Simulation summary

clean TiN(100) surface, reaction SiC3H9* + Cl* → SiC2H6Cl* + CH3* at a full inhibitor layer of chlorotrimethylsilane (bound by SiMe3Cl → SiC3H9* + Cl*; 2.2 per nm²), simulation cell cross-section 1.78 nm² by RPBE//r²SCAN+rVV10 (remark: r2SCAN+rVV10 missed its lab check on layers' densities and losses; the products may lie far above their lowest places) => reaction energy to the adsorbed products 0.49 eV
clean Ru(10-10) surface, reaction MoOCl4 → MoOCl3* + Cl*, simulation cell cross-section 0.92 nm² by optB88-vdW//r²SCAN+rVV10 (remark: not checked against measurements; its electronic state is in doubt; other bonds change too; r2SCAN+rVV10's magnetism here may be an artefact) => ΔE_r for forming the adsorbed products from the non-interacting reactants, with the surface annealed -6.53 eV
aminated (001) surface of monoclinic HfO2 with bridging NH2 and OH densities of 3.8 and 3.8 nm⁻², respectively, reaction MoCl5 → MoCl4* + Cl*, simulation cell cross-section 1.06 nm² by HSE06-D3(BJ)//r²SCAN+rVV10 (remark: not checked against measurements; the slab has a lower form) => ΔE_rxn (separated reactants → adsorbed products) -2.22 eV
amorphous MoO3 slab with a surface OH density of 4.1 per nm², modeling the native oxide on molybdenum, reaction O-H* + Ru(tmm)(CO)3 → O-Ru(CO)3(tmm·H)* (Ru(tmm)(CO)3 = tricarbonyl(trimethylenemethane)ruthenium) at a full inhibitor layer of ethanol (bound by EtOH + OH* → C2H5O* + H2O; 3.4 per nm²), less one molecule per cell,, simulation cell cross-section 1.46 nm² by rev-vdW-DF2//r²SCAN+rVV10 (remark: not checked against measurements; one patch of a glass that a learned potential made) => ΔE_rxn (separated reactants → adsorbed products) -0.99 eV
clean W(110) surface, reaction HfCl4 → HfCl3* + Cl* at a full inhibitor layer of acetone (bound by acetone → C3H5O* + ½ H2; 4.7 per nm²), less one molecule per cell,, simulation cell cross-section 1.48 nm² by r²SCAN+rVV10 (remark: not checked against measurements) => ΔE_rxn (separated reactants → adsorbed products) -0.90 eV
amorphous SiO2 with 4.1 OH per nm², reaction AlHMe2 → AlC2H6* + H* (AlHMe2 = hydridodimethylaluminium), 1.45 nm² cell by ωB97M-V//r²SCAN+rVV10 (remark: not checked against measurements; one patch of a glass that a learned potential made; the slab has a lower form) => ΔE_rxn (separated reactants → adsorbed products) -2.20 eV
clean Cu(111) surface, reaction C4H11O3Si* + H2 → Si(nBu)(OH)3 + H* at a full inhibitor layer of butyltrihydroxysilane (bound by Si(nBu)(OH)3 → SiC4H11O3* + ½ H2; 5.4 per nm²), simulation cell cross-section 1.48 nm² by rev-vdW-DF2//r²SCAN+rVV10 (remark: r2SCAN+rVV10 missed its lab check on layers' densities and losses; other bonds change too; the reference surface relaxed to a lower form) => E(separated products) − E(separated reactants) 1.59 eV, product desorption energy 1.14 eV